Within HSE06@PBE, YAlB₂N₄ (space group P3m1) is found to have a calculated band gap of 2.05 eV.